Calculated properties

| crystal | system | theory | Bader charge of the reacting Mo atom at the transition state [e] | Bader charge of the reacting Cl atom at the transition state [e] |
|---|---|---|---|---|
| clean Pt(111) | reaction MoO2Cl2 → MoO2Cl* + Cl* at a full inhibitor layer of pyridine (bound by pyridine → C5H4N* + ½ H2; 4.2 per nm²), less one molecule per cell,, 1.67 nm² periodic slab model | r2SCAN+rVV10 | 2.23 | -0.57 |